non-crystalline SiO$_{2}$ with 4.1 surface OH per nm², reaction O-H* + O-GaEt2* → (O)2GaEt* + C2H6 (later ligand exchange; following O-H* + GaEt3 → O-GaEt2* + C2H6; the grafted Ga is bonded to one O and one OH of the surface), 1.45 nm² supercell by r2SCAN+rVV10 (remark: one patch of a glass that a learned potential made) -> q$_{Bader}$ of the reacting O atom at the TS -1.48 e, q$_{Bader}$ of the reacting H atom at the TS 0.48 e, q$_{Bader}$ of the reacting Ga atom at the TS 1.58 e, q$_{Bader}$ of the reacting C atom at the TS -0.45 e
amorphous Al2O3 with 7.2 OH per nm², reaction O-H* + MoCl5 → O-MoCl4* + HCl at a full inhibitor layer of ethanethiol (bound by EtSH + OH* → C2H5S* + H2O; 4.5 per nm²), less one molecule per cell,, 1.11 nm² cell by r2SCAN+rVV10 (remark: one patch of a glass that a learned potential made; the slab has a lower form) -> Bader partial charge on the reacting O atom in the transition-state structure -1.28 e, Bader partial charge on the reacting H atom in the transition-state structure 0.49 e, Bader partial charge on the reacting Mo atom in the transition-state structure 2.18 e, Bader partial charge on the reacting Cl atom in the transition-state structure -0.50 e